bare monoclinic HfO2(-111), Si atom (bonded to 4 O, and to O of the surface) of intact adsorbed Si(OEt)4, coverage 0.76 per nm² by r²SCAN+rVV10 -> shortest Si–O bond 1.68 Å, longest Si–O bond length 1.75 Å, Si–O bond length to the surface 1.74 Å, z coordinate relative to the highest non-hydrogen atom of the slab without adsorbate 1.2 Å